When orthorhombic La₃PS₂ [Immm] is calculated with r2SCAN+rVV10, the electrons per atom (filled shells, La 5d) is 2.0, the electrons per atom (filled shells, La 4f) is 0.2, the band centre from the Fermi level (filled shells, La 4f) is -2.50 eV, the electrons per atom (filled shells, P 3p) is 3.7, the band centre from the Fermi level (filled shells, P 3p) is -2.73 eV and the electrons per atom (filled shells, S 3p) is 4.5. When Ba2Bi2O5 [P21/c] is calculated with r2SCAN meta-GGA, the electrons per atom (filled shells, O 2p) is 5.2 and the band centre from the valence band top (filled shells, O 2p) is -2.02 eV. When orthorhombic CuCs₂Sb [Cmcm] is calculated with r2SCAN+rVV10, the electrons per atom (filled shells, Sb 5p) is 4.6 and the band centre from the valence band top (filled shells, Sb 5p) is -1.32 eV. When La7Ru2Sn2 [Imm2] is calculated with r2SCAN meta-GGA, the electrons per atom (filled shells, Sn 5s) is 1.3, the band centre from the Fermi level (filled shells, Sn 5s) is -7.06 eV, the electrons per atom (filled shells, Sn 5p) is 2.9 and the band centre from the Fermi level (filled shells, Sn 5p) is -1.69 eV. When Sr5MnS6 [C2/m] is calculated with r2SCAN+rVV10, the electrons per atom (filled shells, Mn 3d) is 5.3, the band centre from the valence band top (filled shells, Mn 3d) is -2.37 eV, the electrons per atom (filled shells, S 3p) is 5.4 and the band centre from the valence band top (filled shells, S 3p) is -1.48 eV. When rhombohedral Fe₃VNb₂ [R3̄m] is calculated with r2SCAN meta-GGA, the electrons per atom (filled shells, Nb 4d) is 4.4, the band centre from the Fermi level (filled shells, Nb 4d) is -2.14 eV, the electrons per atom (filled shells, V 3d) is 4.0, the band centre from the Fermi level (filled shells, V 3d) is -1.89 eV, the electrons per atom (filled shells, Fe 3d) is 6.7 and the band centre from the Fermi level (filled shells, Fe 3d) is -2.67 eV. We ran r2SCAN meta-GGA on KY(CN2)2 [Pbcn] and found that its electrons per atom (filled shells, K 3p) is 6.0, its band centre from the valence band top (filled shells, K 3p) is -12.37 eV, its electrons per atom (filled shells, Y 4d) is 1.3, its band centre from the valence band top (filled shells, Y 4d) is -3.44 eV, its electrons per atom (filled shells, C 2p) is 1.9 and its band centre from the valence band top (filled shells, C 2p) is -4.32 eV. We ran r2SCAN+U on ZnCoGeO4 [P4122] and found that its electrons per atom (filled shells, Ge 4p) is 0.9, its band centre from the valence band top (filled shells, Ge 4p) is -5.60 eV, its electrons per atom (filled shells, O 2p) is 5.2 and its band centre from the valence band top (filled shells, O 2p) is -3.71 eV.